DFT results

HSE06 on r2SCAN geometries run on amorphous InGaZnO_x (In/Ga/Zn molar ratio 2/2/1), In atom (bonded to 5 O; 2.48 Å from the defect) at interstitial H (charge -1; as a hydroxyl; nearest metals In at 2.5 Å, Zn at 2.5 Å, In at 2.9 Å, Zn at 3.0 Å and In at 3.2 Å) (remark: such values missed their lab check, which had only other elements; a learned potential made the glass; metals trap two of the electrons, and in HSE06 such forms are almost never as stable as charge +1; includes a lasting rearrangement of the glass) finished: quadrupole coupling C_Q of ¹¹⁵In = 333 MHz
a collision-limit estimate on r2SCAN-D4//PBE0-D3(BJ) run on the gas-phase reaction GeH2Cl2 → GeHCl2 + H (remark: not checked against measurements) finished: log10 of an upper bound on the high-pressure rate constant in s⁻¹ (200 °C) = -18.4, log10 of an upper bound on the high-pressure rate constant in s⁻¹ (300 °C) = -12.2, log10 of an upper bound on the high-pressure rate constant in s⁻¹ (400 °C) = -7.8
B2GP-PLYP-D3(BJ)//ωB97X-D3(BJ) run on gas-phase dissociation Si(CH2SiMe3)F3 → Si(CH2SiMe3)F2 + F (remark: not checked against measurements) finished: bond dissociation energy at 0 K = 6.97 eV
r²SCAN run on CsCl-type IrAl(110) with a flat, clean surface, 101 Å² surface cell finished: relaxation of the top interlayer spacing (negative if it contracts) = 1.0 %
LDA on r2SCAN+rVV10 geometries run on free-standing (112) slab of tetragonal (P42/nmc) ZrO2 with 3 cation layers, indexed on a 3.6 × 3.6 × 5.2 Å cell, bare, held to its symmetry (remark: not checked against measurements; keeps its phase only while its symmetry is held) finished: surface energy (mean of both faces) = 1.96 J/m2, energy relative to the bulk monoclinic (P21/c) phase = 1565.0 meV per cation, magnitude of the difference between its faces' vacuum levels = 0.00 eV
transition-state theory on r2SCAN+rVV10 run on bare W(110) surface, reaction [C2H5O]* + HfI4 → I* + [C2H5O]HfI3 at a full inhibitor layer of ethanol (bound by EtOH → C2H5O* + ½ H2; 6.7 per nm²), 1.48 nm² cell, gas at 10 Pa (remark: not checked against measurements; a lower path may exist; from a constrained structure, not a true saddle; with estimated vibrations) finished: Arrhenius activation energy of the reaction from the adsorbed state (250 °C) = 0.53 eV, log10 of the prefactor of the reaction from the adsorbed state in s⁻¹ (250 °C) = 12.1, log10 of the rate constant of the reaction from the adsorbed state in s⁻¹ (250 °C) = 7.0, log10 of the reverse rate constant in s⁻¹ (250 °C) = 5.6, log10 of the reaction probability per collision (250 °C) = -5.9
PBE0-D3(BJ)//ωB97X-D3(BJ) run on the gas-phase dissociative electron attachment e⁻ + MnMe(CO) → Mn(CO)⁻ + CH3 (remark: not checked against measurements; a structure keeps a stray imaginary mode) finished: thermochemical threshold energy at 0 K = 1.89 eV
r²SCAN run on amorphous InGaZnO_x (In/Ga/Zn molar ratio 1/3/2), O atom (bonded to 1 In and 2 Ga; 3.03 Å from the defect) at an O vacancy holding one H (charge -1; as H on metal; the missing O was bonded to 2 In and 1 Ga; nearest metals Ga at 1.8 Å, In at 1.8 Å, In at 2.0 Å, Ga at 3.2 Å and Ga at 3.2 Å) (remark: such values missed their lab check; a learned potential made the glass; it may ionize in a larger cell; metals trap two of the electrons, and in HSE06 such forms are almost never as stable as charge +1) finished: quadrupole coupling C_Q of ¹⁷O = 5.56 MHz, field-gradient asymmetry η = 0.63